DFT-r2SCAN run on a-InGaZnO₄, Zn atom (bonded to 4 O; 1.98 Å from the defect) at an O vacancy (charge +2; the missing O was bonded to 1 Ga and 2 Zn; nearest metals Zn at 2.0 Å, Zn at 2.0 Å, Ga at 2.6 Å, Ga at 2.9 Å and In at 3.7 Å) (remark: not checked against measurements; a learned potential made the glass; includes a lasting rearrangement of the glass; without the cell's charged background, about 0.2 eV higher per unit of positive charge; with the core hole its sign may differ) finished: Zn 1s BE shift (initial state only) vs. mean Zn BE of the defect-free film = 0.55 eV, Zn 1s BE shift (initial state only, same atom, defective minus pristine) = 0.67 eV